DFT results

YScAg4 (space group Cmmm) / r²SCAN / L*: 78 / a*: -6 / CIE 1976 b* coordinate: 14 / chroma C*: 15
AtFr2Na (space group P4/mmm) / r2SCAN+rVV10 / calculated energy gap: 0.00 eV
Ni3Ir (space group P63/mmc) / r²SCAN / electronic density of states at the Fermi level N(E_F): 1.33 per eV per atom
MgSn5 (space group C2/m) / r²SCAN / ω_p: 8.23 eV / √⟨v_F²⟩: 11.7 ×10⁵ m/s / ρ_0λ product: 8.94 ×10⁻¹⁶ Ω m² / minimum plasma energy ħω_p: 7.05 eV / max. plasma freq.: 8.90 eV / product of bulk resistivity and mean free path (ρ_0λ) along the optimal axis: 7.88 ×10⁻¹⁶ Ω m²
CaPt4Y (space group F-43m) / r²SCAN / bare Drude plasma energy: 4.74 eV / energy of the lowest-lying plasmon: 11.93 eV / solar absorptance α_s (opaque): 39 % / T_vis of a 10 nm film: 21 % / average imaginary part of the interband relative permittivity (800–2500 nm): 38
half-Heusler PtSbY / r²SCAN / antimony 5p occupation number per atom: 3.6 / centroid of the occupied Sb 5p PDOS (E_VBM = 0): -3.48 eV
As2BaNiRh (space group I-4m2) / r²SCAN / ⟨V_Bader⟩(Ba): 26.4 Å^3 / ⟨V_Bader⟩(Ni): 13.6 Å^3 / ⟨V_Bader⟩(Rh): 18.8 Å^3 / ⟨V_Bader⟩(As): 23.0 Å^3
Mg3PdSi2Y3 (space group P-62m) / r²SCAN / C11: 135 GPa / C12: 35.1 GPa / C13: 56.9 GPa / C33: 126 GPa / C44: 72.6 GPa